First-principles data

Calculations on La,Ta-codoped polar orthorhombic HfO$_2$ (Pca2₁) with 3.12% La and 3.12% Ta on the cation sites (fully relaxed, one Hf$_{30}$LaTaO$_{64}$ special quasirandom structure (SQS), single-domain, x_1 along the long axis and x_3 along P, with P referenced to fluorite) with r2SCAN+rVV10 yield a frozen-ion piezoelectric stress coefficient e33 of 0.62 C/m², an e33 (internal-strain contribution) of -2.13 C/m² and a frozen-ion elastic constant C33 of 449 GPa.
Calculations on wurtzite ZnO with 8.33% Cd on the cation sublattice (unstressed single-domain crystal, disorder represented by a single Zn$_{44}$Cd$_4$O$_{48}$ quasirandom cell) with r2SCAN+rVV10 yield a frozen-ion piezoelectric stress coefficient e33 of -0.68 C/m², an e33 (internal-strain contribution) of 2.05 C/m² and a frozen-ion elastic constant C33 of 302 GPa.
Calculations on wurtzite AlN with Gd on 8.33% of the cation sites ((0001) film at +3% biaxial strain, one quasi-random Al44Gd4N48 cell, single domain) with r2SCAN+rVV10 yield a frozen-ion piezoelectric stress coefficient e33 of -0.31 C/m², an e33 (internal-strain contribution) of 2.56 C/m² and a frozen-ion elastic constant C33 of 391 GPa.
Calculations on wurtzite-structure AlN containing 4.17 at.% beryllium and 4.17 at.% hafnium relative to total cations (unstressed single-domain crystal, disorder represented by a single Al$_{44}$Be$_2$Hf$_2$N$_{48}$ quasirandom cell) with r2SCAN+rVV10 yield a frozen-ion piezoelectric stress coefficient e33 of -0.47 C/m², an e33 (internal-strain contribution) of 2.10 C/m² and a frozen-ion elastic constant C33 of 462 GPa.